Calculated properties

Formula & Symmetry & Functional & Density of states within about 0.4 eV of the Fermi level [states/eV per atom] \\
\hline
LaY$_{4}$ & R-3m & PBEsol & 1.499 \\